Formula  Space group  Case  Theory  Remark  Result
TaNiP  Pnma  -  DFT-r2SCAN  -  near-Fermi-level density of states (DOS, window half-width ≈ 0.4 eV) 0.308 states/eV per atom
CsRbH₂Te₂  P2₁/m  periodic 2/2 multilayer  DFT-HSE06  -  mh* (harmonic average over directions) 0.856 m₀
Mn₂Ga₂Se₅  -  isolated sheet  rVV10  not the ground state  near-Fermi-level density of states (DOS, window half-width ≈ 0.2 eV) 0.280 states/eV per atom; largest single-site spin moment (m_max) 4.260 μB
Ba4SbBiO  I4mm  -  DFT-HSE06  -  calculated band gap Eg 1.2 eV
B2 MoW  Pm3̄m  periodic 1/1 multilayer  DFT-r2SCAN  -  θD from elastic constants 416.1 K
Ba₂RuNbO₆  Fm3̄m  -  DFT-PBEsol  -  net spin moment 0.1 μB per atom
LaSc₃P₄  Cmmm  -  DFT-HSE06  -  calculated band gap Eg 0.0 eV
Cr₈InGa  P4/n  periodic 2/2 multilayer  DFT-r2SCAN  -  spectral reflectance at 589 nm 62.12 %; 589 nm refractive index 4.942; 193 nm refractive index 1.577; extinction coefficient k at 193 nm 2.048
CuAl4  C2/m  -  PET-OMAD-S (machine-learned potential)  -  atomic volume 15 Å^3/atom
CaCoAuGe₂  I4̄m2  -  DFT-PBEsol  -  near-Fermi-level density of states (DOS, window half-width ≈ 0.4 eV) 0.590 states/eV per atom; electron spin polarization in an energy window around EF -20.09 %; Voigt–Reuss–Hill shear modulus 41.26 GPa; Young's modulus (Voigt–Reuss–Hill average) 108.1 GPa; second-order elastic constant C11 143.2 GPa; second-order elastic constant C12 50.28 GPa
W2Ag2CuAl3  P4mm  -  DFT-HSE06  -  atomic volume 15 Å^3/atom
Tb₂CuInC  P4/mmm  -  DFT-r2SCAN  -  near-Fermi-level density of states (DOS, window half-width ≈ 0.4 eV) 0.824 states/eV per atom; electron spin polarization in an energy window around EF -24.40 %; largest single-site spin moment (m_max) 5.944 μB